DFT results

compound, space group, case, theory, remark, result, observed
orthorhombic Cd3MnS3Se, "Amm2, #38", -, GGA-PBEsol, -, largest atomic spin magnetic moment 4.255 Bohr magnetons; MCA energy (positive for easy-axis anisotropy) -0.002 meV/atom; magnetocrystalline anisotropy energy density (positive for an easy axis) -0.010 MJ/m³; orbital contribution to the magnetic moment of the most magnetic element 0.003 Bohr magnetons, -
tetragonal SrCaCu2F8 (strontium calcium copper fluoride), "I422, #97", lattice fixed to that of SrCaAg2F8, r²SCAN, -, largest atomic spin magnetic moment 0.755 Bohr magnetons, -
rhombohedral MnCrF6 (manganese chromium fluoride), "R-3, #148", lattice fixed to that of CdCrF6, HSE, -, largest atomic spin magnetic moment 3.757 Bohr magnetons, -
tetragonal Cs2NaVClF5, "I4mm, #107", ferromagnetic, HSE, -, largest atomic spin magnetic moment 1.866 Bohr magnetons, -
monoclinic TlCrIO6, "C2, #5", "spiral magnetic structure, 120° turn angle", GGA-PBEsol, -, largest atomic spin magnetic moment 1.742 Bohr magnetons; energy relative to the ferromagnetically initialized state -36.87 meV per Cr atom, -
tetragonal VMoF6 (vanadium molybdenum fluoride), "I4/mmm, #139", -, HSE, doubtful, largest atomic spin magnetic moment 2.572 Bohr magnetons, -
triclinic Ag2AlFeCl6I2, "P1, #1", ferromagnetic, HSE, -, largest atomic spin magnetic moment 3.959 Bohr magnetons, -
FeAlO4, P21/c, -, HSE, not the ground state, largest atomic spin magnetic moment 2.621 Bohr magnetons, -
trigonal Cs2LiCrH6 (cesium lithium chromium hydride), "P-3m1, #164", ferromagnetic, vdW-DF2, -, largest atomic spin magnetic moment 2.665 Bohr magnetons, -
trigonal LaNiO6Br, "P312, #149", "spiral magnetic structure, 120° turn angle", GGA-PBEsol, -, largest atomic spin magnetic moment 1.552 Bohr magnetons; energy relative to the FM-initialized state -29.45 meV per Ni atom, -
tetragonal Li2MnSiSe4, "I-42m, #121", under biaxial strain of +0.75% in the (001) plane, HSE, -, largest atomic spin magnetic moment 4.516 Bohr magnetons; strain energy per atom 0.515 meV/atom; avg. in-plane stress (+ = tension) 0.473 GPa, -
FeTlO3, R-3, +0.75% shear strain between [1-100] and [11-20], DFT-LDA, -, largest atomic spin magnetic moment 1.947 Bohr magnetons, -
wolframite-type MnMoO4, -, -, GGA-PBEsol, not the ground state, largest atomic spin magnetic moment 4.148 Bohr magnetons, -
Ca3CoO, Pm-3m, spins 120° spiral, GGA-PBEsol, -, largest atomic spin magnetic moment 1.270 Bohr magnetons; energy relative to the state initialized with parallel spins 41.94 meV per Co atom; electronic DOS in a window of about ±0.4 eV centered on the Fermi energy 1.111 states/eV per atom, -
rhombohedral FeBi2PbO6 (iron bismuth lead oxide), "R3, #146", R3 atomic arrangement with 29% mixed pairs, r²SCAN, -, largest atomic spin magnetic moment 3.937 Bohr magnetons; ΔE relative to the R3 ordered structure (100% unlike pairs) -5.143 meV/atom, -
tetragonal Cs3FeO4 (cesium iron oxide), "I4/mmm, #139", -, DFT-LDA, -, largest atomic spin magnetic moment 2.462 Bohr magnetons, -
FePd4Au, Pmmm, spins parallel, HSE, -, largest atomic spin magnetic moment 3.742 Bohr magnetons, -
cubic Ba2NiO4 (barium nickel oxide), "Fd-3m, #227", -, MS1, -, largest atomic spin magnetic moment 1.578 Bohr magnetons, -
monoclinic VCuTe2 (vanadium copper telluride), "P21/m, #11", parallel spin alignment, DFT-LDA, -, largest atomic spin magnetic moment 1.662 Bohr magnetons, -
hexagonal VSe (vanadium selenide), "P63/mmc, #194", under biaxial strain of -2% in the (0001) plane, r2SCAN+SOC, not the ground state, largest atomic spin magnetic moment 2.652 Bohr magnetons; max. abs. orbital moment on a single atom 0.017 Bohr magnetons, -
monoclinic Sr2VO3 (strontium vanadium oxide), "C2/m, #12", -, HISS, -, largest atomic spin magnetic moment 2.481 Bohr magnetons, -
tetragonal MnFe3S4 (manganese iron sulfide), "P-42m, #111", lattice fixed to that of MnFe3Se4, r²SCAN, -, largest atomic spin magnetic moment 3.704 Bohr magnetons, -
hexagonal HoCo3B2 (holmium cobalt boride), "P6/mmm, #191", -, DFT-LDA, -, largest atomic spin magnetic moment 3.708 Bohr magnetons, "HoCo3B2 (phase not stated): ordered moment 5.08 μB (for Ho, 4.5 K, neutron diffraction)"
cubic Rb2UBr6 (rubidium uranium bromide), "Fm-3m, #225", under biaxial strain of +1.5% in the (001) plane, r²SCAN, -, largest atomic spin magnetic moment 2.135 Bohr magnetons; strain energy per atom 0.738 meV/atom; avg. in-plane stress (+ = tension) 0.229 GPa, -
monoclinic Ba2Cu2Cr2TeS5, "Pm, #6", -, WC, -, largest atomic spin magnetic moment 3.203 Bohr magnetons, -
rhombohedral NiF3 (nickel fluoride), "R-3, #148", -, GGA-PBEsol, -, largest atomic spin magnetic moment 1.234 Bohr magnetons, -
triclinic FeTeCl7, "P1, #1", at p = 4 GPa, r2SCAN0, -, largest atomic spin magnetic moment 4.051 Bohr magnetons, -
CsCrTe2, R3m, +1% biaxial strain in the (0001) plane, HSE, -, largest atomic spin magnetic moment 3.378 Bohr magnetons, -
orthorhombic CdCoF5 (cadmium cobalt fluoride), "Immm, #71", magnetic moments reversed on every other (110) plane, SCAN, -, largest atomic spin magnetic moment 3.206 Bohr magnetons, -
tetragonal GdBi2O4Cl, "P4/mmm, #123", under biaxial strain of -1% in the (001) plane, HSE, -, largest atomic spin magnetic moment 6.898 Bohr magnetons; strain energy per atom 2.691 meV/atom; avg. in-plane stress (+ = tension) -2.542 GPa, -
trigonal Ba3CaCo2O8 (barium calcium cobalt oxide), "P-3m1, #164", -, MS-B86bl, not the ground state, largest atomic spin magnetic moment 3.083 Bohr magnetons, -
rhombohedral CoIn2TiO6 (cobalt indium titanium oxide), "R3, #146", -, HSE, -, largest atomic spin magnetic moment 2.704 Bohr magnetons, -